[PET-OMAD-S (machine-learned potential)] Nb2WTiO8 in Cmmm, (100) facet, 6.8 Å film: surface energy = 0.82 J/m²
[HSE06] ordered Ba0.5Sr0.5Au2 in P6/mmm, (11-20) facet, 7.1 Å film: density of states within about 0.2 eV of the Fermi level = 0.258 states/eV per atom
[HSE12] TiCo6Al5 in Cmmm, (010) facet, 6.0 Å film: density of states within about 0.2 eV of the Fermi level = 0.276 states/eV per atom
[SOGGA] In3AlAs2Sb2 in R3m: elastic constant C33 = 95.95 GPa, elastic constant C44 = 21.03 GPa, Poisson's ratio (Hill average) = 0.310, Vickers hardness (empirical estimate) = 3.407 GPa
[r2SCAN+SOC] Pd14CuBi in Amm2, neutral Pd vacancy (V_Pd) (site 4 of 7), 32-atom cell: density of states within about 0.4 eV of the Fermi level = 1.240 states/eV per atom
[HSE06] Cu3AgGe2S6 in P1: formation energy = -0.39 eV per atom
[HISS] K4IrO4 in C2/m, O-site F (F_O), 1 in 16 (remark: doubtful): computed widest gap near the Fermi level = 2.771 eV, computed gap between filled and empty levels = 2.771 eV, net spin moment of the cell = 11 μB
[r²SCAN] Ag8Cu in P-1, (010) facet, 9.7 Å film: work function = 4.19 eV
[HSE06] PtAg2 in P2/m, (100) surface, 13.8 Å film: computed band gap = 0.00 eV
[r2SCAN+SOC] Hf3Rh2PdAl3 in P31m, neutral Al-on-Rh antisite, 27-atom cell, from the pure elements (remark: doubtful: it includes the strain energy of another functional's geometry): formation energy = 1.51 eV
[r2SCAN+D3(BJ)-ATM] ordered Mg0.5Zn0.5S in P-4m2: computed widest gap near the Fermi level = 3.278 eV, computed gap between filled and empty levels = 3.278 eV
[PBEsol] Sc4IrNi2 in R-3m: density of states within about 0.2 eV of the Fermi level = 0.502 states/eV per atom, shear modulus (Hill average) = 49.92 GPa, Young's modulus (Hill average) = 128.9 GPa, elastic constant C11 = 171.8 GPa, elastic constant C12 = 76.44 GPa, elastic constant C13 = 71.73 GPa